Task: estimate the r²SCAN+rVV10 result for the reaction [C2H5S]* + MoCl5 → Cl* + [C2H5S]MoCl4* at a full inhibitor layer of diethyl disulfide (bound by Et2S2 → 2 C2H5S*; 2.8 per nm²), less one molecule per cell, on pristine TiN(100) (1.78 nm² surface unit cell) (remark: not checked against measurements; from a constrained structure, not a true saddle).
Answer: apparent barrier (transition state vs. separated reactants) -3.79 eV